Computed values

crystal; space group; theory; energy difference ΔE with respect to the I4/mcm phase [meV/atom]
Al₂Cu; P4/mmm; MACE-MPA-0 (machine-learned potential); 133.8
strontium hafnate; Cmcm; PBE; -1.62